Simulation summary

Σ5 (210)[001] symmetric tilt grain boundary in rutile SnO2
functional: r2SCAN
remark: not checked against measurements; may depend on the cell's size
work of separation to the crystal's plain, relaxed faces: 1.73 J/m²

(202̄5)[12̄10] STGB in hcp Zr
functional: r2SCAN
remark: not checked against measurements; r2SCAN puts another bulk phase lower; may depend on the cell's size
work of separation to the crystal's plain, relaxed faces: 3.15 J/m²

Σ3 (111̄)/(1̄1̄5)[11̄0] asymmetric tilt grain boundary in fcc Al
functional: r2SCAN
remark: not checked against measurements
work of separation to the crystal's plain, relaxed faces: 1.56 J/m²
work of cleaving the perfect crystal on the boundary's planes: 2.08 J/m²

beta-Sn [010](103) STGB
functional: r2SCAN
remark: not checked against measurements; r2SCAN puts another bulk phase lower; may depend on the cell's size
work of separation to the crystal's plain, relaxed faces: 0.69 J/m²

(112̄1)[11̄00] STGB in hcp Hf
functional: r2SCAN
remark: not checked against measurements
work of separation to the crystal's plain, relaxed faces: 3.79 J/m²
work of cleaving the perfect crystal on the boundary's planes: 4.21 J/m²

the (0001) twin boundary in WC-type MoP
functional: r2SCAN
remark: not checked against measurements
work of separation to the crystal's plain, relaxed faces: 5.83 J/m²
work of cleaving the perfect crystal on the boundary's planes: 6.00 J/m²

(30-31)[1-210] symmetric tilt grain boundary in AlB2-type TiB2
functional: r2SCAN
remark: not checked against measurements
work of separation to the crystal's plain, relaxed faces: 5.85 J/m²
work of cleaving the perfect crystal on the boundary's planes: 8.74 J/m²

the Σ13 (31-40) twin boundary in WC-type WC
functional: r2SCAN
remark: not checked against measurements
work of separation to the crystal's plain, relaxed faces: 4.86 J/m²
work of cleaving the perfect crystal on the boundary's planes: 8.17 J/m²

the Σ17 (530)[001] symmetric tilt grain boundary in diamond-cubic Si
functional: r2SCAN
remark: not checked against measurements
work of separation to the crystal's plain, relaxed faces: 2.62 J/m²
work of cleaving the perfect crystal on the boundary's planes: 3.26 J/m²

(303̄2)[12̄10] STGB in hcp Ti
functional: r2SCAN
remark: not checked against measurements; r2SCAN puts another bulk phase lower; may depend on the cell's size
work of separation to the crystal's plain, relaxed faces: 3.43 J/m²

the Σ59 (553)[1-10] symmetric tilt grain boundary in diamond-cubic C
functional: r2SCAN
remark: not checked against measurements
work of separation to the crystal's plain, relaxed faces: 5.72 J/m²
work of cleaving the perfect crystal on the boundary's planes: 7.99 J/m²

the Σ41 (910)[001] symmetric tilt grain boundary in bcc Nb
functional: r2SCAN
remark: not checked against measurements; may depend on the cell's size
work of separation to the crystal's plain, relaxed faces: 4.26 J/m²

the Σ3 (110)/(114)[1-10] asymmetric tilt grain boundary in rock-salt MgO
functional: r2SCAN
remark: not checked against measurements
work of separation to the crystal's plain, relaxed faces: 3.08 J/m²
work of cleaving the perfect crystal on the boundary's planes: 5.16 J/m²

Σ43 (335)[1-10] symmetric tilt grain boundary in fcc Au
functional: r2SCAN
remark: not checked against measurements; a lower structure may exist
work of separation to the crystal's plain, relaxed faces: 1.64 J/m²

Σ13 (111) twist grain boundary in fcc Ir
functional: r2SCAN
remark: not checked against measurements
work of separation to the crystal's plain, relaxed faces: 4.14 J/m²
work of cleaving the perfect crystal on the boundary's planes: 5.06 J/m²

Σ31 (651)[-111] symmetric tilt grain boundary in bcc W
functional: r2SCAN
remark: not checked against measurements
work of separation to the crystal's plain, relaxed faces: 5.07 J/m²
work of cleaving the perfect crystal on the boundary's planes: 7.42 J/m²

Σ51 (551)[1-10] symmetric tilt grain boundary in rock-salt TiC
functional: r2SCAN
remark: not checked against measurements
work of separation to the crystal's plain, relaxed faces: 6.67 J/m²
work of cleaving the perfect crystal on the boundary's planes: 8.52 J/m²

the Σ9 (771)/(-5-57)[1-10] asymmetric tilt grain boundary in diamond-cubic Ge
functional: r2SCAN
remark: not checked against measurements; a lower structure may exist
work of separation to the crystal's plain, relaxed faces: 1.98 J/m²

(1̄22) twin boundary in the monoclinic phase of HfO₂
functional: r2SCAN
remark: not checked against measurements
work of separation to the crystal's plain, relaxed faces: 2.52 J/m²
work of cleaving the perfect crystal on the boundary's planes: 3.56 J/m²

Σ3 [11̄0](112) symmetric tilt grain boundary in fcc Ag
functional: r2SCAN
remark: not checked against measurements; a lower structure may exist; may depend on the cell's size
work of separation to the crystal's plain, relaxed faces: 1.71 J/m²

Σ13 (111) twist grain boundary in fcc Cu
functional: r2SCAN
remark: not checked against measurements
work of separation to the crystal's plain, relaxed faces: 2.75 J/m²
work of cleaving the perfect crystal on the boundary's planes: 3.16 J/m²

Σ11 (554)/(-1-18)[1-10] asymmetric tilt grain boundary in bcc Ta
functional: r2SCAN
remark: not checked against measurements; may depend on the cell's size
work of separation to the crystal's plain, relaxed faces: 4.31 J/m²

Σ3 (775̄)/(1̄ 1̄ 11)[11̄0] asymmetric tilt grain boundary in fcc Rh
functional: r2SCAN
remark: not checked against measurements
work of separation to the crystal's plain, relaxed faces: 3.88 J/m²
work of cleaving the perfect crystal on the boundary's planes: 5.13 J/m²

Σ31 (7-32)[11-2] symmetric tilt grain boundary in rock-salt TiN
functional: r2SCAN
remark: not checked against measurements
work of separation to the crystal's plain, relaxed faces: 2.63 J/m²
work of cleaving the perfect crystal on the boundary's planes: 5.31 J/m²